{"formula": "trigonal MoHg₆P₁₃Te", "sg": "P-3", "xc": "r2SCAN+rVV10", "largest atomic moment [μB]": 1.75, "magnetisation [T]": 0.00, "size of the spin polarisation at Fermi level [%]": 0.00, "lead of parallel spins over the best other order [meV per magnetic atom]": -6}
{"formula": "trigonal CoTi₃V₄S₁₄", "sg": "P3", "xc": "r2SCAN", "largest atomic moment [μB]": 2.21, "magnetisation [T]": 0.09, "lead of parallel spins over the best other order [meV per magnetic atom]": -45}
{"formula": "tetragonal La₃Tl₂", "sg": "P4/mbm", "xc": "r2SCAN", "remark": "the magnetic order is undecided", "largest atomic moment [μB]": 0.07, "magnetisation [T]": 0.04, "size of the spin polarisation at Fermi level [%]": 25, "lead of parallel spins over the best other order [meV per magnetic atom]": 3}
{"formula": "wurtzite MnO", "xc": "r2SCAN", "largest atomic moment [μB]": 3.88, "magnetisation [T]": 0.00, "lead of parallel spins over the best other order [meV per magnetic atom]": -225, "experiment": "MnO (Fm-3m): ordered moment = 4.79 μB (for Mn)"}